Li-Ag-Pb compound Li2AgPb (F-43m), DFT-r2SCAN optimised crystal structure by HSE06 + Boltzmann transport with a constant relaxation time (remark: the same calculation in r2SCAN missed its lab check on Hall coefficients for a constant mean free path) => initial slope dρ_H/dB of the ordinary Hall resistivity at 295 K (negative if electron-like) 2.40 ×10⁻¹⁰ m³/C
ZrN (Fm-3m), Mo migration by the vacancy mechanism, on Zr's site, paired with a vacancy of Zr by RPBE on r²SCAN geometries (remark: not checked against measurements) => binding energy of the solute–vacancy pair (positive values mean binding) 0.17 eV
Al (Fm-3m), jump of one solute Mn atom into a neighboring Al vacancy, 2.83 Å jump with fractional vector 0, 0.5, 0.5 by RPBE (remark: not checked against measurements) => migration barrier 0.94 eV
reaction MoCp(CO)2(NO)* → MoCp(CO)2* + NO* on Mo(321) by r²SCAN+rVV10//rev-vdW-DF2 (remark: this method puts whole depositions too far uphill) => ΔE_r (each adsorbed species calculated separately) -0.25 eV
oxidation by CH3COOOH in aqueous solution of the Si–Ge bond in SiGe under native oxide (modeled as a Si(OSiH3)2(GeH3)-GeH3 cluster), 1 M etchant, +3 explicit H2O, multi-step oxidation by ωB97M-V/SMD//B3LYP-D4 (remark: this method missed its lab check; ωB97M-V's barriers for Ge and SiGe are far above those from measured etch rates) => gas-phase ΔE_el part of the activation Gibbs energy at 25 °C 41.3 kJ mol⁻¹, continuum solvation correction ΔΔG_solv to the free-energy barrier at 25 °C -27.0 kJ mol⁻¹, zero-point energy contribution to the Gibbs free energy of activation at 25 °C 1.7 kJ mol⁻¹, thermal enthalpy component of the free energy barrier at 25 °C -3.5 kJ mol⁻¹, entropy correction (-TΔS) to the Gibbs activation energy at 25 °C 66.9 kJ mol⁻¹
a free-standing (100) film of 6 cation layers cut from monoclinic (P21/c) ZrO2, with 2 HF taken up on each face per 28 Å² cell by r²SCAN+rVV10 (remark: not checked against measurements) => surface energy σ (mean of both faces, relative to the crystal and free HF at 0 K) -0.75 J m⁻², energy with respect to the bulk monoclinic (P21/c) phase and isolated HF at 0 K -215.2 meV per cation, E_ads per HF on the clean slab (negative if exothermic) -2.332 eV
Zr (P63/mmc), O hopping between interstitial positions, along the axis of minimum mobility, little anisotropy by r²SCAN+rVV10 + harmonic transition-state theory on rescaled r²SCAN geometries and vibrations (remark: the same calculation in r2SCAN missed its lab check on diffusivities) => log10 of the diffusion coefficient in m²/s at 100 °C -34.4, log10 of the diffusion coefficient in m²/s at 400 °C -21.8, log10 of the diffusion coefficient in m²/s at 800 °C -16.0, Arrhenius activation energy E_a of diffusion at 400 °C 2.09 eV, log10 D_0 (D_0 in m²/s, T = 400 °C) -6.1
amorphous 3:1:1 indium-gallium-zinc oxide, O atom (bonded to 4 In; 3.34 Å from the defect) at an O vacancy (charge 0; the missing O was bonded to 4 In; nearest metals In at 1.9 Å, In at 2.0 Å, In at 2.6 Å, In at 2.6 Å and In at 3.6 Å) by r²SCAN (remark: not checked against measurements; a learned potential made the glass; with the core hole its sign may differ) => O 1s BE shift (initial state only) vs. mean O BE of the defect-free film -0.05 eV, O 1s binding energy shift in the initial-state approximation, relative to the same atom without the defect -0.08 eV